Computed values

Sn3P4 in #215 was studied in LDA, where its E_f equals 0.1 eV/atom. Within HSE06, La2Fe2AlSiC in #8 is found to have a B0 of 87 GPa.